Calculated properties

- RhWO4 [Cmmm]: r2SCAN+U atomic volume 10.9 Å³ per atom